First-principles data

[TASK] Ta on Hf's site near the interface of monoclinic HfO2(001) on amorphous SiO2, 1.0 Å into the monoclinic HfO2 from interface 2, at a site bonded to 7 O (remark: one site in one model; the same calculation in HSE06 missed its lab check): transition level above valence band of monoclinic HfO2 (+1/0) = 4.72 eV, transition level above valence band of monoclinic HfO2 (0/-1) = 5.29 eV